Simulation summary

Formula  Space group  Theory  Remark  Electro-optic tensor element r62 [pm/V]  Electro-optic tensor element r13 [pm/V]  Electro-optic tensor element r21 [pm/V]  Electro-optic tensor element r51 [pm/V]
Pb5Zr4TiO15  Cm, No. 8  r2SCAN  signs depend on the cell's orientation  2.05  1.55  1.01  0.67